Within DFT-r2SCAN, gallium arsenide (GaAs) [F-43m] (shear plane (110), shear direction [1-10], remaining stresses zero) is found to have an ε⊥ (normal to the slip plane) at shear strain γ = 1.4% of 0.0 %, an ε⊥ (normal to the slip plane) at shear strain γ = 3.5% of -0.1 %, an ε⊥ (normal to the slip plane) at shear strain γ = 7% of -0.2 %, an ε⊥ (normal to the slip plane) at shear strain γ = 10.5% of -0.5 %, an ε⊥ (normal to the slip plane) at shear strain γ = 14% of -1.0 % and an ε⊥ (normal to the slip plane) at shear strain γ = 17.5% of -1.5 %.
the gas-phase dissociative electron attachment e⁻ + SMe → H2CS + H⁻ (parent molecule: methanethiyl radical) was studied in PBE0-D3(BJ)//ωB97X-D3(BJ) (remark: not checked against measurements), where its thermochemical threshold at 0 K equals 1.74 eV.
A substitutional chromium impurity at the silicon site in alpha-quartz silica [P3221] (charge -2, spin 2, about C2 symmetry, nucleus: O with 1 Si at 1.56 Å and 1 Cr at 1.98 Å, 1.98 Å from the atom with the most spin, mean of 2 alike) was studied in DD-PBE0 on HSE06 geometries, where its ¹⁷O hyperfine coupling (Axx + Ayy + Azz)/3 equals 1.96 MHz, its ¹⁷O dipolar hyperfine coupling T (A∥ = a_iso + 2T) equals 0.79 MHz, its ¹⁷O quadrupolar coupling constant CQ equals -3.10 MHz and its net unpaired spin inside the atomic Voronoi polyhedron equals 0.060 electrons.
A beryllium substitutional in silicon (Si) (charge -1, spin 1/2, about C3v symmetry, nucleus: Si with 4 Si at 2.36 to 2.37 Å, 3.93 Å from the atom with the most spin, mean of 3 alike) was studied in PBEsol on HSE06 geometries (remark: probably depends on the cell's size), where its net unpaired spin inside the atomic Voronoi polyhedron equals 0.021 electrons.
the TiF4 + H2O2 → Ti(OOH)F3 + HF protolysis transition state in the gas phase (on the singlet potential energy surface) was studied in ωB97X-D3(BJ), where its H-F distance (forming bond) equals 1.12 Å and its MBO of the forming H–F bond equals 0.52.
Within rev-vdW-DF2, one Ru atom replacing one Si atom 1.9 Å under the Si-terminated (011) face of PtSi (lattice parameters b < a < c, Ru moves off the lattice site on relaxation) (remark: this method missed its lab check on pure metals; a whole plane shifted sideways, so it may depend on the slab's size; metastable, as a structure with a displaced host atom lies lower) is found to have a ΔE_sub (Ru from Ru(s), Si to Si(s)) of 2.31 eV and a solute segregation energy (zero at the corresponding site 5.1 Å deep, negative where this site is more stable) of -0.42 eV.
Within r2SCAN with HSE06 band edges + a hydrogenic model with r2SCAN's band mass, interstitial Na in 4H-SiC [P63mc] (in the growth that favours it most, with chemical potentials relative to the elements of 0 eV for Na) (remark: a lower state may be missing; not checked against measurements) is found to have a formation energy E_f of the defect with charge 0 for a Fermi level at the top of the valence band of 7.00 eV.
the fcc Al(111)/Al(111) interface with 8 × 10¹⁴ N atoms/cm² between the two sides (from bottom to top, no twist between close-packed directions, aligned leads) was studied in LAK + Landauer transport (remark: the same calculation in r2SCAN missed its lab check on sharp joins of pure metals; an idealized interface), where its specific resistance (resistance × area) equals 0.922 fΩ m², its mean electron reflectance equals 55.9 % and its area-normalised Landauer conductance, G/A equals 0.6059 ×10¹⁵ S/m².
Within PBEsol + Landauer transport, Cl at the Σ9 (114)[1-10] symmetric tilt grain boundary in fcc Cu (substituting for Cu, 3.69 solute atoms per nm²) (remark: the same calculation in r2SCAN missed its lab check on pure metals' clean boundaries; a lower structure may exist; the solute changed the boundary's structure; may not be converged; the boundary changed form in its last relaxation) is found to have a change in specific resistance relative to the clean grain boundary of 0.312 fΩ m², a specific resistance (resistance × area) of 0.430 fΩ m², a mean electron reflectance of 32.8 % and an area-normalised Landauer conductance, G/A of 0.7632 ×10¹⁵ S/m².
Within DFT-r2SCAN, a single H atom trapped in an O vacancy in low-density amorphous InGaZnO4 (5.53 g cm⁻³) (charge +1, H coordinated by Zn at 1.66 Å and Ga at 1.67 Å, nearest-neighbour O of H at 2.80 Å) (remark: a learned potential made the glass; this method's wavenumbers just missed their lab check) is found to have a highest harmonic vibrational frequency of H of 1677 cm⁻¹ and a q_Bader(H) of -0.41 e.
Within DFT-r2SCAN, a substitutional tantalum impurity at the gallium site in GaAl7N8 [Cm] (alloy with an ordered atomic arrangement) is found to have a d_min(Ta–N), q = +2 of 1.95 Å, a magnitude of the Ta displacement from its lattice site for defect charge +2 of 0.05 Å, a d_min(Ta–N), q = +1 of 1.97 Å, a magnitude of the Ta displacement from its lattice site for defect charge +1 of 0.17 Å, a d_min(Ta–N), q = 0 of 2.04 Å and a magnitude of the Ta displacement from its lattice site for defect charge 0 of 0.31 Å.
(B, Ta) co-doped anatase TiO2 (1 B_Ti + 1 Ta_Ti in 8 f.u.) (most favorable arrangement found, P1 symmetry, no external stress) was studied in r2SCAN+rVV10 (remark: not checked against measurements), where its max. O displacement from ideal site equals 0.45 Å.